At the PBEsol ΔSCF on HSE06 geometries level, an O atom (bonded to 1 H at 1.00 Å and 2 Ga at 1.80 to 2.00 Å; bonded to the added H; 2.4 Å into the amorphous InGaZnO4 from the interface) at an O vacancy with added 2 H (charge +4; 1.9 Å into the amorphous InGaZnO4 from the interface) in a stack of a-Al₂O₃/a-InGaZnO₄ stack (remark: atoms' shifts narrowly missed their lab check; one small model of the interface; includes a wider rearrangement of the stack; atoms move off their sites; the passivant doesn't stay bonded at the defect) shows a defect-induced shift in the O 1s binding energy of the same atom of 2.71 eV, an initial-state O 1s binding energy shift relative to the same atom in the defect-free structure of 2.37 eV and a contribution of final-state screening to the oxygen 1s XPS shift compared with the same atom without the defect of 0.34 eV.
At the r²SCAN+rVV10 level, Pd_5 on unpassivated Si(100) p(2×2) (buckled-dimer reconstruction) (most stable configuration found, no reaction with the surface) (remark: this method missed its lab check; rests on an intact structure that is metastable against reacting with the surface; this method wrongly makes the bulk metal magnetic; the flat form isn't level) shows an E/atom above the bulk metal of -0.10 eV.